We ran rVV10 on TlGaO2Cl2 (#15) and found that its average volume per atom is 19.2 Å³ per atom.

We ran GFN1-xTB (tight binding) on ordered Si0.5Ge0.5C (#40) and found that its average volume per atom is 14.8 Å³ per atom.

We ran HSE06 on MgHfPtPd (#216) and found that its theoretical Eg is 0.00 eV.

When In2Si2O7 (C2/m) (+2% uniaxial strain along [001], other dimensions held) is calculated with HSE06, the mean nearest-neighbour (NN) spacing is 1.721 Å, the minimum first-shell distance around O is 1.615 Å and the longest O bond length in the first coordination shell is 1.640 Å.

When ordered ZnS0.2Se0.8 (#160) is calculated with HSE06, the formation energy is -0.89 eV atom⁻¹.

When SrCaLa4In2N2 (#139) (+2.4% strain applied along the [110] axis) is calculated with r2SCAN, the lowest zone-centre optic mode frequency (negative when imaginary) is -89.54 cm⁻¹.

We ran r²SCAN+D3(BJ)-ATM on Ta2NbTi3C3 (#156) (fixed Ta2NbMo3C3 cell) and found that its theoretical Eg is 0.00 eV.

We ran optPBE-vdW on Mn2Fe2PdPt (#10) (fixed Mn2Fe2PdNi cell) and found that its DOS within ~0.2 eV of EF is 1.097 states/eV per atom, its spin polarisation in the vicinity of the Fermi level is -2.34 % and its largest local spin magnetic moment μ_spin is 3.138 μB.

We ran r2SCAN on PbGeSi4 (#156) and found that its volumetric mass density is 4.643 g/cm3, its mean nearest-neighbour (NN) spacing is 2.421 Å, its lattice parameter along the a axis is 4.026 Å, its unit-cell edge length c is 19.99 Å and its mean Pb-site bond distance (CN = 4) is 2.608 Å.

When La4S2TeSeH4 (#12) is calculated with HSE06, the theoretical smallest valence-to-conduction band gap at the same k-point is 2.872 eV.

When MgHfZnGa (#47) is calculated with r²SCAN+SOC, the DOS within ~0.2 eV of EF is 0.312 states/eV per atom and the Fermi-surface average of vF is 6.584 10⁵ m/s.

We ran PBEsol on Sr2Mn2SnGe (#74) (remark: not the ground state) and found that its mean bond length at the Ge site for 4-fold coordination is 2.532 Å.

We ran MACE-MPA-0 (machine-learned potential) on CuNi4Zn5 (#123) and found that its bulk modulus B is 138 GPa.

We ran LDA on Ga3AlAsSb2P (#6) and found that its theoretical Eg is 0.30 eV.

When Ba2Zn2SiSn (P-6m2) is calculated with PBEsol+D3, the formation energy is -0.42 eV atom⁻¹.

We ran LDA on CrMn2Ni (#225) (biaxial ε∥ = +3.6%, (001) plane) (remark: doubtful) and found that its magnetization M is 0.84 Bohr magnetons per atom.

We ran HSEsol on In4N3As (#25) (remark: without LO-TO splitting) and found that its ω_max(Γ) is 559 cm⁻¹.

We ran HSE06+D3(BJ) on Te4Sb3AsBr4 (#8) and found that its formation energy is -0.39 eV atom⁻¹.

We ran HSE06 on Mo2CrMn3 (R-3m) and found that its lowest zone-centre optic mode frequency (negative when imaginary) is 90.52 cm⁻¹.

When BeZn3S2TeSe (#38) is calculated with PET-OMat-S+D3(BJ) (machine-learned potential), the S-wave velocity of the polycrystalline material is 2.643 km/s and the elastic Debye temperature θD is 319.4 K.

When RuZnGaAl (F-43m) is calculated with PBEsol, the formation energy is -0.10 eV atom⁻¹.

We ran r²SCAN+SOC on Ti3VGa2N2 (#156) and found that its DOS within ~0.2 eV of EF is 0.512 states/eV per atom.

We ran vdW-DF3-opt2 on InGaTe (P3m1) (+2% uniaxial strain along [0001]) and found that its DOS within ~0.2 eV of EF is 0.288 states/eV per atom and its Fermi-surface average of vF is 7.630 10⁵ m/s.

When Ag2AlBS4 (I-4) is calculated with mTASK, the hole effective mass mh* harmonically averaged over directions is 0.970 m₀.